First-principles data

HSE06 run on In2ScAg2Pd (space group I4/mmm, tetragonal) finished: calculated band gap = 0.00 eV